DFT results

Q: What does LDA give for ZnCdTe2 (P-4m2)?
A: The calculated bandgap energy is 0.60 eV.

Task: estimate the PBEsol result for CZGeS (No. 40) (-3% biaxial strain in (001), no Poisson relaxation).
Answer: photon energy at which the absorption coefficient reaches 10 μm⁻¹ 1.510 eV, optical reflectance for 589 nm light 29.44 %, refractive index at 589 nm 3.204, optical extinction coefficient at a wavelength of 589 nm 0.700, refractive index at 193 nm 2.451 and optical extinction coefficient at a wavelength of 193 nm 2.091
Experimentally, unstrained Cu2ZnGeS4 (phase not stated) has a refractive index of 2.65 (at 886 nm, at photon energy 1.4 eV).

Task: estimate the r2SCAN result for Ni₁₂CoMn₃ (No. 123).
Answer: E_f -0.16 eV per atom

Q: What does r²SCANh give for C14H8Hg2I4S6 (P-1) (+1.5% biaxial strain in the (001) plane)?
A: The calculated bandgap energy is 2.67 eV.

Q: What does PBEsol give for MnBa₂S₄ (No. 69) (remark: not the ground state)?
A: The net magnetization is 0.00 μB per atom.

Task: estimate the HSE06+D3(BJ) result for C₂ZnN₂Se₂ (No. 14).
Answer: calculated bandgap energy 3.52 eV

Task: estimate the MS1 result for Pd₈W (No. 139) (sheared by +3.6% between the [100] and [001] axes).
Answer: calculated bandgap energy 0.00 eV

Q: What does r²SCAN+D3(BJ) give for Sc₂SSe₂ (No. 160)?
A: The V/N is 23.1 Å^3/atom.

Q: What does vdW-DF-C09 give for Co₂YSi₂ (No. 139) (at p = 20 GPa)?
A: The electronic DOS in a window of about ±0.2 eV centered on the Fermi energy is 0.504 states/eV per atom.

Q: What does r2SCAN give for BaAgPO4 (P-42c)?
A: The V/N is 19.6 Å^3/atom.

Q: What does HSE06 give for MgB2GeO6 (R-3) (at 8 GPa)?
A: The calculated bandgap energy is 6.86 eV.

Task: estimate the HISS result for Mo2WPt6Cu3 (Cmmm) (+2% biaxial strain in the (001) plane, other dimensions held).
Answer: electronic DOS in a window of about ±0.4 eV centered on the Fermi energy 0.375 states/eV per atom

Task: estimate the r2SCAN result for SrCaRu2O6 (P4/mmm).
Answer: optical reflectance for 589 nm light 9.071 %, refractive index at 589 nm 1.825, optical extinction coefficient at a wavelength of 589 nm 0.219 and refractive index at 193 nm 1.863

Task: estimate the HSE06+D3 result for C₆H₆IP (No. 11) (at p = 2 GPa).
Answer: calculated lowest direct band-gap energy E_dir 3.688 eV

Task: estimate the HSE12 result for In8Al2P8BiSb (Pm).
Answer: calculated lowest direct band-gap energy E_dir 0.809 eV

Q: What does PET-OMat-S (machine-learned potential) give for Ni₅PdTe₆Se₂ (No. 160) (at p = 1 GPa)?
A: The V/N is 21.2 Å^3/atom.

Task: estimate the PET-OMAD-S (machine-learned potential) result for V7Ag (Im-3m).
Answer: E_f 0.17 eV per atom

Q: What does MS-PBEl give for Pt₆Ti₂HfMg₃ (No. 65)?
A: The net magnetization is 0.13 μB per atom.

Q: What does r2SCAN give for Pd₅Ti₃ (No. 123) (under uniaxial strain of +2.4% in the [100] direction, other dimensions fixed)?
A: The electronic DOS in a window of about ±0.2 eV centered on the Fermi energy is 0.639 states/eV per atom, the E(ε) − E(0) is 5.674 meV/atom and the uniaxial stress (tension positive) is 4.754 GPa.

Task: estimate the PBEsol+U+SOC result for infinite-layer YNiO2 (P4/mmm) (remark: doubtful).
Answer: net magnetization 0.04 μB per atom

Task: estimate the optB88-vdW result for beta-stannous sulfide (No. 63) (+1% biaxial strain parallel to (010)).
Answer: orientationally averaged effective hole mass (harmonic average) 0.150 mₑ, E(ε) − E(0) 1.881 meV/atom and direction-averaged in-plane stress σ_ip (positive for tension) 1.154 GPa
In the lab, unstrained SnS (orthorhombic, Pnma) shows a hole mass of 0.95 m_e (density-of-states).

Task: estimate the SCAN result for Pd₆LaSb (No. 123).
Answer: electronic DOS in a window of about ±0.2 eV centered on the Fermi energy 0.316 states/eV per atom

Q: What does HSE06 give for Cu4Hg2SiGeS4Se4 (P1)?
A: The unit-cell edge length a is 6.676 angstrom, the b-axis lattice constant is 6.736 angstrom, the c lattice constant is 7.972 angstrom, the theoretical density is 5.819 g/cm3, the ⟨d_NN⟩ is 2.306 angstrom and the shortest center-to-vertex distance in the Ge coordination polyhedron is 2.240 angstrom.

Q: What does r²SCAN+D3(BJ) give for Ta2SnS6 (P1) (P1 order)?
A: The electronic DOS in a window of about ±0.4 eV centered on the Fermi energy is 0.298 states/eV per atom and the configurational energy (C2/m ordering taken as zero) is 27.75 meV/atom.